DFT results

r²SCAN on HSE06 geometries run on AlN, pair made of a Li atom occupying an Al lattice site and a Be atom occupying an Al lattice site, charge -1, spin 1, about C1 symmetry, nucleus: N with 1 Be at 1.78 Å, 2 Al at 1.89 to 1.91 Å and 1 Li at 2.18 Å, with the most spin finished: quadrupole coupling eQVzz/h of ¹⁴N = 5.42 MHz, net spin on the atom (in its Voronoi cell) = 0.743 electrons